Calculated properties

Task: estimate the transition-state theory on r²SCAN+rVV10 (no better than guessing on published processes) result for the initial uptake of Mo(CO)6 after the inhibitor pivalic acid (100 Pa; a full layer wherever it stays) on bare Mo(110) versus amorphous SiO2 with 4.1 OH per nm² (precursor at 10 Pa) (remark: this method missed its lab check on sticking probabilities; first steps on ideal surfaces, not a film's selectivity; one patch of a glass that a learned potential made; the limits are for a further step that takes 1 s or no time; the slab has a lower form; this approach missed its lab check on selectivity; uptake on Mo(110) is rough).
Answer: lower bound on log10(r_uptake on Mo(110) / r_uptake on SiO2) at 150 °C -9.3 and upper bound of log_10(r_Mo(110)/r_SiO2), r = uptake rate, at 150 °C 3.5